When In$_8$N$_5$P$_3$ in P3m1, No. 156 (+1.5% (0001) biaxial strain) is calculated with PET-OMat-S+D3(BJ) (machine-learned potential), the energy difference ΔE with respect to the unstrained lattice is 3.815 meV/atom and the average in-plane stress (tensile positive) is 2.094 GPa.

When ordered CdS$_{0.5}$Se$_{0.5}$ in P4/mmm, No. 123 (under uniaxial strain of -1.6% in the [001] direction) is calculated with PBEsol+D3, the energy difference ΔE with respect to the unstrained lattice is 2.351 meV/atom and the axial stress under uniaxial loading (tensile positive) is -2.384 GPa.